| crystal | symmetry | case | functional | E_surf [J/m^2] |
|---|---|---|---|---|
| ZnWN2 | #160 | (11-20) face | r2SCAN meta-GGA | 2.55 |